gaseous Rh(NMe2)3⁺, cation of: tris(dimethylamido)rhodium by ωB97M-V//ωB97X-D3(BJ) (remark: a structure keeps a stray imaginary mode) → lowest-energy spin multiplicity 2
gaseous MnO2F⁺, rearranged, cation of: fluorodioxomanganese by ωB97M-V//ωB97X-D3(BJ) (remark: spin-contaminated) → lowest-energy spin multiplicity 4
gaseous PdCp(NH2)⁺, cation of: amido(cyclopentadienyl)palladium by ωB97M-V//ωB97X-D3(BJ) → lowest-energy spin multiplicity 2
gaseous PtI⁻, anion of: platinum monoiodide by ωB97M-V//ωB97X-D3(BJ) → lowest-energy spin multiplicity 1
gaseous MoF3Cl2⁻, anion of: dichlorotrifluoromolybdenum by ωB97M-V//ωB97X-D3(BJ) → lowest-energy spin multiplicity 3
gaseous As(NMe2) by ωB97M-V//PBE0-D3(BJ) (remark: spin-contaminated; a ground state's spin is unsure) → spin multiplicity 2S+1 of the electronic ground state 1
gaseous Ir(OMe)2⁺, cation of: dimethoxoiridium by ωB97M-V//ωB97X-D3(BJ) → lowest-energy spin multiplicity 1
gaseous MnOF, name: fluorooxomanganese by ωB97M-V//ωB97X-D3(BJ) (remark: spin-contaminated) → lowest-energy spin multiplicity 5
gaseous ZrEtCl, name: chloro(ethyl)zirconium by ωB97M-V//ωB97X-D3(BJ) (remark: a ground state's spin is unsure) → lowest-energy spin multiplicity 3
gaseous HfS, name: hafnium monosulfide by ωB97M-V//ωB97X-D3(BJ) → lowest-energy spin multiplicity 1
gaseous TeCl3⁻, anion of: tellurium trichloride by ωB97M-V//ωB97X-D3(BJ) → lowest-energy spin multiplicity 1
gaseous Ni(EtCp)⁺, cation of: (ethylcyclopentadienyl)nickel by ωB97M-V//ωB97X-D3(BJ) (remark: a ground state's spin is unsure) → lowest-energy spin multiplicity 3